Computed values

Crystal & Space group & Theory & Result \\
\hline
Ag3BiSe3 & R3c & r2SCAN+rVV10 & hole effective mass m$_{h}$* in the (001) plane 0.31 m0; hole eff. mass (c direction) 0.62 m0 \\
La$_{2}$Pd$_{3}$Ag$_{6}$ & P$\bar{6}$2m, no. 189 & DFT (r2SCAN) & energy width ΔE of the hyperbolic window 0.00 eV; average interband ε₂ between 800 and 2500 nm 39 \\